Compound & Functional & Remark & Q = E$_f$ + E$_m$ (E$_f$ = 0 if no defect must form) [eV] \\
\hline
migration of S atoms through the bulk molybdenum lattice & r2SCAN & this method missed its lab check & 2.89 \\